{"compound": "TaRh2", "space_group": "Cmmm, #65", "method": "r2SCAN+rVV10", "remark": "doubtful: it includes the strain energy of another functional's geometry", "formation enthalpy [eV per atom]": -0.6}
{"compound": "Ca2AlF8", "space_group": "C2/m, #12", "system": "(100) face, 13.1 Å film", "method": "DFT (PBEsol)", "surface formation energy [J/m2]": 0.6}
{"compound": "MnFe3B4", "space_group": "Pmm2, #25", "system": "Zn on the Fe site (Zn_Fe) (site 3 of 3), 1 in 12", "method": "PET-OMat-S (machine-learned potential)", "energy of substitution [eV]": 2.0}
{"compound": "PdSeS", "space_group": "P3m1, #156", "method": "rev-vdW-DF2", "volume per atom [Å^3/atom]": 18}
{"compound": "Au3Ga2Al", "space_group": "Pmmn, #59", "system": "(001) face, 15.7 Å film", "method": "DFT (r2SCAN)", "E_vac − E_F [eV]": 4.2}
{"compound": "Y3Sc3In2N8", "space_group": "Pm, #6", "system": "Hg on the In site (Hg_In) (site 1 of 2), 1 in 4", "method": "DFT (r2SCAN)", "energy of substitution [eV]": 3.1}
{"compound": "Cd2Zn3STe4", "space_group": "R3m", "system": "(11-20) surface, 4.3 Å film", "method": "hybrid DFT (HSE06)", "CBM depth below vacuum [eV]": 3.0}
{"compound": "Ti2TaGe2", "space_group": "P4/mbm", "system": "(100) surface, 10.2 Å film", "method": "HSE03+SOC", "near-Fermi-level density of states (DOS, window half-width ≈ 0.2 eV) [states/eV per atom]": 0.643}
{"compound": "AgAl3", "space_group": "Pmmn, #59", "system": "(010) face, 8.0 Å film", "method": "mTASK", "calculated E_g [eV]": 0.0}
{"compound": "La2SbTe3", "space_group": "P4/nmm, #129", "system": "(100) face, 6.6 Å film", "method": "DFT (r2SCAN)", "near-Fermi-level density of states (DOS, window half-width ≈ 0.2 eV) [states/eV per atom]": 0.547}
{"compound": "La6NbO12", "space_group": "R-3, #148", "method": "DFT (r2SCAN)", "formation enthalpy [eV per atom]": -3.5}
{"compound": "CaIrNi", "space_group": "C2/m, #12", "system": "neutral vacant Ir site (Va_Ir), 36-atom cell", "method": "vdW-DF-cx", "near-Fermi-level density of states (DOS, window half-width ≈ 0.4 eV) [states/eV per atom]": 0.771}
{"compound": "Ge3N4", "system": "(0001) film, about 8 Å thick, with P for the outermost N", "method": "MS2", "CBM depth below vacuum [eV]": 4.6}
{"compound": "AgCu7", "space_group": "Cmmm, #65", "system": "neutral vacant Cu site (Va_Cu) (site 3 of 3), 32-atom cell", "method": "DFT (PBEsol)", "near-Fermi-level density of states (DOS, window half-width ≈ 0.4 eV) [states/eV per atom]": 0.301}
{"compound": "VMoN2", "space_group": "P-6m2, #187", "system": "(11-20) face, 4.2 Å film", "method": "DFT (r2SCAN)", "calculated E_g [eV]": 0.0}
{"compound": "Ba6PdN", "space_group": "R-3, #148", "system": "C on the N site (C_N), 1 in 4", "method": "DFT (r2SCAN)", "near-Fermi-level density of states (DOS, window half-width ≈ 0.4 eV) [states/eV per atom]": 0.944}
{"compound": "Hf2SnS5Se", "space_group": "Cm, #8", "system": "two-dimensional structure, 1 layer", "method": "HISS", "CBM depth below vacuum [eV]": 5.3}
{"compound": "rock-salt BaPo", "system": "(110) face, 7.5 Å film", "method": "SCAN+rVV10", "ionization energy [eV]": 3.7}
{"compound": "PdPtAuZn", "space_group": "I4/mmm, #139", "method": "DFT (r2SCAN)", "near-Fermi-level density of states (DOS, window half-width ≈ 0.4 eV) [states/eV per atom]": 0.327, "mixing enthalpy with respect to P4/mmm Pd2AuZn and P4/mmm Pt2AuZn [meV per atom]": -6.996}
{"compound": "Nb2Co2SiGe", "space_group": "P-4m2", "method": "DFT (r2SCAN)", "remark": "doubtful", "hole effective mass m_h* harmonically averaged over directions [m_0]": 0.572}
{"compound": "ZrSe2", "space_group": "Pca21", "system": "Cl substituting for Se (4-fold site), 1 in 16", "method": "DFT (r2SCAN)", "a [Å]": 6.732, "cell length b [Å]": 6.403, "cell parameter along the c axis [Å]": 6.482, "average bond length at the dopant site (4 nearest neighbors) [Å]": 2.833, "ΔV_atom/V_atom [%]": -0.346}
{"compound": "Ba3PbTi2Nb2O12", "space_group": "I4mm, #107", "method": "MACE-MPA-0 (machine-learned potential)", "volume per atom [Å^3/atom]": 14}
{"compound": "YNi2Al3", "space_group": "P6/mmm, #191", "system": "neutral vacant Al site (Va_Al) (site 1 of 2), 36-atom cell", "method": "r2SCAN+SOC", "near-Fermi-level density of states (DOS, window half-width ≈ 0.4 eV) [states/eV per atom]": 0.472}
{"compound": "Y2SnC", "space_group": "P63/mmc, #194", "method": "PET-OMAD-S (machine-learned potential)", "volume per atom [Å^3/atom]": 22}